compound & space group & case & functional & result \\
\hline
lanthanum lutetium oxide & P21/m, monoclinic & - & PBE & shortest distance between two atoms 2.180 Å \\
ScGaAl6N8 & P1, triclinic & - & PET-OMAD-S (machine-learned potential) & shear modulus (Hill average) 95.52 GPa; Young's modulus (Hill average) 244.9 GPa; highest zone-centre vibration of the computed cell 727.6 cm⁻¹; energy of mixing from GaAl3N4 and ScAl3N4 in the Cm structure 4.917 meV/atom; Poisson's ratio (Hill average) 0.282; longitudinal speed of sound in a polycrystal 9.273 km/s \\
K3TaSb2O9 & P-3m1 & neutral O vacancy (next to 1 Sb and 1 Ta), 30-atom cell, from the pure elements & LDA & formation energy 3.75 eV \\
Sn2HfGeN4 & Cm & - & PET-OMat-S (machine-learned potential) & energy of mixing from SnGeN2 and SnHfN2 in the Ima2 structure 10.81 meV/atom \\